Formula, Space group, System, Method, Remark, Result
monoclinic HfO2, P21/c, "Al on Hf's site next to Al on Hf's site, net spin 0 μB at charge 0 and 1 μB at charge -1, in a metastable form at charge -1", HSE06 hybrid DFT, "a lower electronic state was found; one charge is never the lowest (negative U); the host also self-traps holes; from an extrapolated curve; such barriers missed their lab check, and real ones can be far lower", Marcus barrier for hole capture in charge state -1 0.09 eV
4H-silicon carbide, P6_3mc, "ruthenium in an interstitial position, overall spin moment 1 μB when the defect charge is +1, 0 μB when it is 0, metastable arrangement when it is 0", r2SCAN meta-GGA, "one charge is never the lowest (negative U); a lower electronic state was found; the carrier changes its orbital on the way; such barriers missed their lab check, and real ones can be far lower", "Marcus barrier for electron capture in charge state +1 0.01 eV; classical activation energy for hole capture at charge 0, from the CC diagram 1.59 eV; Marcus barrier for hole capture in charge state 0 1.05 eV"